Within DFT (r2SCAN), Hf$_{2}$GeN$_{4}$ in R$\bar{3}$ is found to have a formation energy of -1.17 eV per atom.
Within r²SCAN+rVV10, Cu$_{2}$ZnAs$_{2}$ in I4/mmm is found to have a formation energy of 0.16 eV per atom.
Within r²SCAN+rVV10, SmPtGeBr$_{7}$ in Ibam is found to have a formation energy of -1.11 eV per atom.
Within DFT (r2SCAN), Mn2ZnGa in I4/mmm is found to have a formation energy of -0.16 eV per atom.